Computed values

Calculations on the reaction O-H* + IiPr → O* and (IiPr·H)* (IiPr = 1,3-diisopropylimidazol-2-ylidene) on amorphous Al2O3 with 7.2 OH per nm² (2.22 nm² cell, gas at 10 Pa) with transition-state theory on optB88-vdW//r2SCAN+rVV10 (remark: r2SCAN+rVV10 missed its lab check on sticking probabilities; no saddle was found; one patch of a glass that a learned potential made; the path is probably at a poor site; the slab has a lower form) yield a log10 of the forward turnover frequency in s⁻¹ at 250 °C, neglecting the reverse reaction of 4.3.

Calculations on Al(CH3CH(CH2)CH3)2I* → Al(CH3CH(CH2)CH3)2* + I* on the Al-terminated θ-CuAl2(001) surface with optB88-vdW//rev-vdW-DF2 (remark: this method puts whole depositions too far uphill) yield a ΔE_rxn (species adsorbed separately) of 0.17 eV.

With r2SCAN+rVV10, we obtain for a 2-atom Ru cluster on α-cristobalite SiO2(101) with 4.9 Si-CH3 per nm² (lowest form found, unreacted with the surface) (remark: this method missed its lab check; may include a change of the surface itself; rests on an intact structure that is metastable against reacting with the surface) an energy gain per atom on clustering of isolated adatoms (positive if clustering is favourable) of 0.99 eV, an energy to remove one atom from the cluster as an isolated adatom of 1.98 eV, an energy per atom relative to the bulk metal of 4.88 eV and a binding energy per atom relative to free atoms (positive = bound) of 1.79 eV.

With RPBE, we obtain for D019 MoRh3 (remark: not checked against measurements) an aa component of the squared intraband plasma frequency, (ħω_p,aa)² of 21.3 eV² and a c-axis Drude plasma energy squared of 22.1 eV².

Calculations on the homogeneous gas reaction in which WCl5 and SiH2I2 swap ligands to yield WCl4I and SiH2ClI with PW6B95-D3(BJ)//ωB97X-D3(BJ) (remark: not checked against measurements; strong spin-orbit coupling is left out) yield a ΔH_rxn at 298 K of -19.8 kJ/mol.

Calculations on a free-standing (100) slab of monoclinic (P21/c) HfO2 with 2 cation layers (bare surfaces) with r2SCAN+rVV10 (remark: not checked against measurements) yield an average bond length in cation layer 1 from the surface (averaged over both surfaces) of 2.064 Å.

Calculations on an O atom (bonded to 2 Ga and 1 Zn; 2.87 Å from the defect) at an O vacancy (charge 0; the missing O was bonded to 1 Ga and 3 Zn; nearest metals Zn at 1.4 Å, Ga at 1.6 Å, Zn at 2.0 Å, Zn at 2.0 Å and Ga at 3.1 Å) in amorphous mixed oxide of indium, gallium and zinc in the atomic proportions 1:3:2 with r2SCAN (remark: such values missed their lab check; a learned potential made the glass) yield a ¹⁷O C_Q of 3.47 MHz and a quadrupolar asymmetry of 0.45.

With ωB97M-V//ωB97X-D3(BJ), we obtain for the gas-phase dissociative ionization e⁻ + SiCl2(NMe2) → SiCl(NMe2) + Cl⁺ + 2 e⁻ (remark: not checked against measurements) a 0 K thermochemical threshold energy of 15.56 eV.

With RPBE//rev-vdW-DF2, we obtain for the reaction IrO* → Ir* + O* on Ir(111) precovered with 7.8 O per nm² (supercell area of 1.03 nm²) an activation energy from the adsorbed reactant of 2.74 eV and a coverage-induced shift of the transition-state energy from its clean-surface value, both relative to the gas phase of 2.01 eV.

With ωB97M-V//ωB97X-D3(BJ), we obtain for the gas-phase dissociation AlH3(py)⁺ → AlH3⁺ + pyridine (py: pyridine) (remark: not checked against measurements) a dissociation energy (T = 0 K) of 3.28 eV.

With r2SCAN+rVV10, we obtain for a polar Pca2_1 Hf0.5Zr0.5O2(001) slab between the (110) faces of two tungsten electrodes shorted together (8 cation planes thick, ordered alloy, bcc W strained to fit the film, abrupt single-domain model, polarization counted from cubic fluorite, with W in place of all the outermost cations and 1 O added for each outermost cation at its top interface, polarized toward the top interface, planes counted from the interface that the polarization points away from) (remark: not checked against measurements) an average cation charge from Bader analysis in cation layer 7 of 2.65 e and an average cation charge from Bader analysis in cation layer 8 of 2.18 e.

With PBE0-D3(BJ)//ωB97X-D3(BJ), we obtain for the gas-phase dissociative electron attachment e⁻ + Nb(NMe2) → Nb + NMe2⁻ (remark: not checked against measurements) a 0 K thermochemical threshold energy of 2.98 eV.

Calculations on a Ga atom (bonded to 4 O; 3.77 Å from the defect) at an O vacancy holding two H (charge 0; as two H on metals; the missing O was bonded to 1 In and 2 Ga; nearest metals Ga at 1.9 Å, Ga at 2.0 Å, In at 2.2 Å, In at 3.5 Å and Ga at 3.7 Å) in amorphous oxide of In and Ga in the atomic ratio 1:1 with LAK on r2SCAN geometries (remark: such values missed their lab check; a learned potential made the glass) yield a nuclear quadrupole coupling constant C_Q of ⁷¹Ga of -21.7 MHz.

With transition-state theory on ωB97M-V//r2SCAN+rVV10, we obtain for the reaction PH3(g) + Cl* → PH2* + HCl(g) (exchange with a surface group; the two bonds swap partners) at a surface Si atom on Cl-covered Si(001)-2×1 (2.36 nm² cell) (remark: not checked against measurements) a log10(rate/s⁻¹) per free site from the gas at 1 Torr, 400 °C of -5.3, a log10(rate/s⁻¹) per free site from the gas at 1 Torr, 600 °C of -3.5, a log10(rate/s⁻¹) per free site from the gas at 1 Torr, 800 °C of -2.3 and a log10(rate/s⁻¹) per free site from the gas at 1 Torr, 1000 °C of -1.5.

Calculations on a Cl atom occupying a N lattice site (ClN) in GaAl7N8 (space group Cm, no. 8) (at the 4b lattice site of an ordered alloy, surrounded by 3 aluminum and 1 gallium atoms averaging 1.90 Å from the site) with G0W0@r2SCAN + r2SCAN relaxation energies (remark: the host's gap may be too narrow; not converged with the cell's size; not checked against measurements) yield a (2+/+) charge transition level above the VBM of 4.63 eV and a (+/0) charge transition level above the VBM of 4.81 eV.

With PBEsol (partly with r2SCAN force constants) + T-matrix and Boltzmann transport, we obtain for a Ni atom occupying a Ge lattice site (NiGe) in zinc-blende GeSi (ordered structure, neutral charge state, defect concentration 1×10²⁰ cm⁻³) (remark: the same calculation in r2SCAN missed its lab check; rough, as its electronic state depends on the k-points; the real, disordered material conducts heat much less well; the force constants are rough) an avg. phonon-defect scattering rate (ΔM only, f = 0.5 THz) of 0.00044 ns⁻¹, an avg. phonon-defect scattering rate (ΔM only, f = 1 THz) of 0.0076 ns⁻¹, an avg. phonon-defect scattering rate (ΔM only, f = 1.5 THz) of 0.046 ns⁻¹, an avg. phonon-defect scattering rate (ΔM only, f = 2 THz) of 0.24 ns⁻¹, an avg. phonon-defect scattering rate (ΔM only, f = 3 THz) of 3.6 ns⁻¹ and an avg. phonon-defect scattering rate (ΔM only, f = 4 THz) of 5.1 ns⁻¹.

With harmonic transition-state theory on rev-vdW-DF2, we obtain for the reaction Al(CH3)3Cl* → Al(CH3)3* + Cl* on Rh(211) (remark: this method missed its lab check on barriers; the saddle is mainly another motion than the bond's breaking; further bonds break past the saddle) a log10 of the backward rate constant in site⁻¹ s⁻¹ at 300 °C and unit coverages of 0.9.

Calculations on a Ga atom (bonded to 4 O; 3.27 Å from the defect) at interstitial H (charge -1; as H on metal; nearest metals Ga at 1.6 Å, Zn at 2.1 Å, In at 2.7 Å, Zn at 3.2 Å and Ga at 3.3 Å) in amorphous In-Ga-Zn oxide (In:Ga:Zn = 1:3:6) with HSE06 on r2SCAN geometries (remark: such values missed their lab check; a learned potential made the glass; usually not the lowest form at this charge; includes a lasting rearrangement of the glass) yield a nuclear quadrupole coupling constant C_Q of ⁷¹Ga of -18.2 MHz.

With ωB97M-V//ωB97X-D3(BJ), we obtain for the SbF⁻ + Cl dissociation channel of isolated SbFCl⁻ (remark: not checked against measurements; a ground state's spin is unsure) a dissociation energy (T = 0 K) of 3.69 eV.

Calculations on Te replacing Ru at the coherent twin interface with (10-12) twin plane in elemental ruthenium (space group P63/mmc, no. 194) with RPBE on r2SCAN geometries (remark: not checked against measurements; the reference site may not be converged) yield a ΔE_seg (smaller-volume site in the fault plane, negative = segregation favored) of -0.464 eV.

Calculations on the initial uptake of tetrakis(dimethylamido)hafnium after the inhibitor 1,2,4-triazole (100 Pa; a full layer wherever it stays) on clean Ru(0001) surface versus an a-HfO2 surface with 6.7 OH groups per nm² (partial pressure of the precursor: 10 Pa) with transition-state theory on optB88-vdW//r2SCAN+rVV10 (no better than guessing on published processes) (remark: r2SCAN+rVV10 missed its lab check on sticking probabilities; first steps on ideal surfaces, not a film's selectivity; one patch of a glass that a learned potential made; this approach missed its lab check on selectivity; uptake on Ru(0001) may be too high) yield a log10 of the Ru(0001)/HfO2 uptake rate ratio at 150 °C of -4.6.

Calculations on the reaction Si-O + H2 → Si-H + H-O of one molecule with one Si-O bond in H-free a-SiO_xC_y with 9 at.% C (cell composition Si42C10O64) (after reaction at a typical 1.63 Å bond between the Si under attack (4 O neighbors) and the leaving O (2 Si neighbors, bond angle 134°)) with r2SCAN+rVV10 (remark: the glass is a bond-switching model) yield an atoms-in-molecules (AIM) charge on the Si undergoing attack of 3.12 e, an atoms-in-molecules (AIM) net charge of the leaving oxygen of -1.52 e, a q_Bader(attacking H of the molecule) of -0.66 e and an atoms-in-molecules (AIM) net charge of the transferred hydrogen of 0.69 e.

Calculations on bond scission in adsorbed SiH2Br2 yielding SiHBr2* + H* on the Si/Ti-terminated (131) plane of the C54 polymorph of TiSi2 (Miller indices for a < b < c) with RPBE//rev-vdW-DF2 (remark: the barrier may be too low, as DFT didn't follow the whole path; it probably has a faster way to split) yield a transition-state energy referenced to the vapor-phase reactant of -0.40 eV.

With PBEsol, we obtain for a single Au atom adsorbed on the pristine β-Si3N4(0001) surface (remark: the same calculation in r2SCAN+rVV10 missed its lab check on metal adatoms; the surface is metastable, as it has a lower form) an E_b of the adatom relative to the free atom (negative = bound) of -2.853 eV.